| compound | symmetry | method | largest spin moment on one atom [μB] |
|---|---|---|---|
| hexagonal Gd2O3 | P-3m1 | WC+U | 6.994 |